Computed values

At the DFT (r2SCAN) level, CsRb3Pb4I12 (Pm) shows an enthalpy of formation of -1.33 eV atom⁻¹.

According to DFT (r2SCAN), Ba<sub>2</sub>IrZnN (P4/mmm) (+2% uniaxial strain along [110]) (remark: without LO-TO splitting) has a maximum zone-center phonon frequency (no LO-TO splitting) of 792 cm⁻¹.

At the DFT (r2SCAN) level, TiRuIrPt (Pmmm) shows a computed band gap of 0.00 eV.

At the SevenNet-l3i5+D3(BJ) (machine-learned potential) level, BaCaF<sub>2</sub> (R-3m) shows a C<sub>44</sub> of 15.15 GPa, a VRH Poisson's ratio of 0.411, a longitudinal wave velocity of the polycrystalline aggregate of 3.457 km s⁻¹, a polycrystalline shear wave velocity of 1.345 km s⁻¹ and a Debye temperature (elastic) of 154.9 K.

According to rev-vdW-DF2, NaH (Fm-3m) has a computed band gap of 3.86 eV.

At the HSE12 level, Ba<sub>2</sub>TaO<sub>4</sub> (I4/mmm) (at 2 GPa) shows a volume per atom of 15.7 Å³/atom.

At the DFT (LDA) level, Cd<sub>2</sub>Sn<sub>2</sub>S<sub>3</sub>Se (Cm) (remark: doubtful: it includes the strain energy of another functional's geometry) shows an enthalpy of formation of -0.51 eV atom⁻¹.

At the DFT (PBEsol) level, PdAu3 (I4/mmm) shows a ρ × λ parallel to the c axis of 9.675 10⁻¹⁶ Ω m² and a structural energy difference relative to the Pmm2 form of -35.94 meV per atom.

According to DFT (r2SCAN), MgZn<sub>4</sub>Se<sub>3</sub>Te<sub>2</sub> (Cm) (-1% biaxial strain in the (001) plane) has a total energy per atom referenced to zero strain of 1.347 meV per atom and a half-trace of the in-plane stress tensor (compression negative) of -0.846 GPa.

According to DFT (PBEsol), Ag<sub>2</sub>Zn<sub>3</sub> (R-3m) has a volume per atom of 14.9 Å³/atom.

At the DFT (r2SCAN) level, CaPdAuZn (R3m) shows an enthalpy of formation of -0.62 eV atom⁻¹.

At the r²SCAN+SOC level, Ge5C3 (Cm) shows a computed band gap of 0.00 eV.